DFT results

| Compound | Space group | System | Functional | Remark | Result |
|---|---|---|---|---|---|
| tetragonal Ga6 Pt1 Sr1 | #123 | - | AM05 | - | DOS within ~0.2 eV of E<sub>F</sub> 0.283 states/eV per atom |
| trigonal C4 Nb1 Si1 Zr2 | #156 | on the lattice of NbTi2SiC4 | DFT (r2SCAN) | - | DOS within ~0.2 eV of E<sub>F</sub> 0.311 states/eV per atom |
| tetragonal As3 B1 In2 | #139 | - | TM | doubtful | DOS within ~0.2 eV of E<sub>F</sub> 0.541 states/eV per atom |
| trigonal Al3 Co4 Ni2 | #164 | - | hybrid DFT (HSE06) | - | DOS within ~0.2 eV of E<sub>F</sub> 0.323 states/eV per atom; spin polarisation of the electronic states near the Fermi level -25.63 %; maximum local spin moment 1.735 μB |
| ε-TiO | - | - | r2SCAN+SOC | - | DOS within ~0.2 eV of E<sub>F</sub> 0.109 states/eV per atom |
| rhombohedral Ag1 Au2 Ba4 Bi1 | #166 | on the lattice of Ca4AgAu2Bi | DFT (r2SCAN) | - | DOS within ~0.2 eV of E<sub>F</sub> 0.449 states/eV per atom |
| tetragonal Pd1 Y3 Zn2 | #123 | - | DFT-PBEsol | - | DOS within ~0.2 eV of E<sub>F</sub> 0.688 states/eV per atom |
| A15 Mo3Sn | Pm-3n | - | DFT-PBEsol | - | DOS within ~0.2 eV of E<sub>F</sub> 0.550 states/eV per atom; Hill-averaged shear modulus G<sub>H</sub> 111.7 GPa; Hill-averaged Young's modulus 289.3 GPa; c<sub>11</sub> 428.1 GPa; c<sub>12</sub> 138.9 GPa; c<sub>44</sub> 93.89 GPa |
| AgTeS2 | Pmn21 | +2% biaxial strain in the (010) plane, other dimensions held | r2SCAN+SOC | doubtful: the average over energy may be far from the value at the Fermi level itself, and can even change the other way | DOS within ~0.2 eV of E<sub>F</sub> 0.177 states/eV per atom |
| L12 PdCu3 | Pm-3m | +1.5% uniaxial strain along [110] | DFT (LDA) | doubtful: the k-mesh, or the interpolation on it, may be too coarse | DOS within ~0.2 eV of E<sub>F</sub> 0.386 states/eV per atom; mean Fermi speed 6.789 10⁵ m/s |
| trigonal ordered Hf<sub>0.5</sub>Ti<sub>2.5</sub>C<sub>2</sub> | #156 | - | r2SCAN+D3(BJ)-ATM | - | DOS within ~0.2 eV of E<sub>F</sub> 0.293 states/eV per atom |
| tetragonal Co3 Cu2 Ni1 | #99 | - | revTPSS | - | DOS within ~0.2 eV of E<sub>F</sub> 0.931 states/eV per atom; spin polarisation of the electronic states near the Fermi level -66.26 %; maximum local spin moment 1.725 μB |
| tetragonal Ru2 W1 Zn1 | #123 | on the lattice of WCo2Zn | r2SCAN-L | - | DOS within ~0.2 eV of E<sub>F</sub> 0.901 states/eV per atom; mean Fermi speed 5.087 10⁵ m/s |
| HfCrN | P4/nmm | -1% uniaxial strain along [001] | rMS-RPBEl | - | DOS within ~0.2 eV of E<sub>F</sub> 0.526 states/eV per atom; strain energy 1.550 meV atom⁻¹; applied uniaxial stress (σ > 0 for tension) -3.650 GPa |
| monoclinic Ag1 Cu4 Sn1 | #12 | - | DFT-PBEsol | - | DOS within ~0.2 eV of E<sub>F</sub> 0.286 states/eV per atom |
| hexagonal ZrO | P-62m | +1% biaxial strain in the (0001) plane | TPSS | - | DOS within ~0.2 eV of E<sub>F</sub> 0.056 states/eV per atom |
| rhombohedral B4 In1 N1 P4 | #160 | - | HISS | - | DOS within ~0.2 eV of E<sub>F</sub> 0.111 states/eV per atom |
| YCu2Sn2 | P4/nmm | +1% biaxial strain in the (001) plane | hybrid DFT (HSE06) | doubtful | DOS within ~0.2 eV of E<sub>F</sub> 0.255 states/eV per atom |
| tetragonal Al1 Cu1 O1 Se1 | #129 | at 0.5 GPa | hybrid DFT (HSE06) | - | DOS within ~0.2 eV of E<sub>F</sub> 0.107 states/eV per atom |
| cubic Pd3 Sb1 | #221 | on the lattice of Ni3Sb | hybrid DFT (HSE06) | - | DOS within ~0.2 eV of E<sub>F</sub> 0.425 states/eV per atom; mean Fermi speed 6.718 10⁵ m/s |
| monoclinic As1 Cd1 P1 | #5 | at 1.5 GPa | DFT (r2SCAN) | - | DOS within ~0.2 eV of E<sub>F</sub> 0.293 states/eV per atom |
| Ti3Sn | Cmcm | +1.12% shear strain between [100] and [010] | hybrid DFT (HSE06) | - | DOS within ~0.2 eV of E<sub>F</sub> 0.611 states/eV per atom; strain energy 0.256 meV atom⁻¹; shear component of the stress tensor 0.423 GPa |
| tetragonal Bi1 S3 Sc4 | #139 | -1% uniaxial strain along [110] | DFT (LDA) | - | DOS within ~0.2 eV of E<sub>F</sub> 0.492 states/eV per atom |
| Al3Te2Se2 | C2/m | +0.75% biaxial strain in the (100) plane | hybrid DFT (HSE06) | - | DOS within ~0.2 eV of E<sub>F</sub> 0.209 states/eV per atom; strain energy 0.914 meV atom⁻¹; half-trace of the in-plane stress tensor (compression negative) 0.807 GPa |